Calculated properties

PBEsol+D3(BJ) run on Cu4ZnCdGe2S4Te4 (P1) (remark: doubtful: it includes the strain energy of another functional's geometry) finished: E_mix (ref. Cu2CdGeS2Te2 and Cu2ZnGeS2Te2, both C2) = 3.606 meV atom⁻¹